Compound	Space group	System	Method	Result
Hf2CSi	Pmc21	-	DFT (PBEsol)	density of states within about 0.4 eV of the Fermi level 0.273 states/eV per atom
Sn$_{4}$NbZrS$_{6}$Se$_{6}$	P3m1	-	PBE+D3(BJ)	density of states within about 0.4 eV of the Fermi level 0.160 states/eV per atom
La2TiMoN4	P-6m2	-	DFT (LDA)	density of states within about 0.4 eV of the Fermi level 0.250 states/eV per atom
perovskite AlTi$_{3}$C	-	-	DFT (r2SCAN)	density of states within about 0.4 eV of the Fermi level 0.600 states/eV per atom
MgAl3	P63/mmc	-	DFT (PBEsol)	density of states within about 0.4 eV of the Fermi level 0.394 states/eV per atom; highest zone-centre vibration of the computed cell 315.0 cm⁻¹; energy of mixing from Mg and Al in the P63/mmc structure 2.519 meV/atom
hexagonal NiSe	P63/mmc	-	DFT (PBEsol)	density of states within about 0.4 eV of the Fermi level 0.690 states/eV per atom
ReMoO6	P4/mmm	-	PBE+U	density of states within about 0.4 eV of the Fermi level 0.161 states/eV per atom
Pt$_{2}$TiSe$_{6}$	P$\bar{3}$m1	neutral selenium monovacancy (site 1 of 3), 36-atom supercell	rev-vdW-DF2	density of states within about 0.4 eV of the Fermi level 0.336 states/eV per atom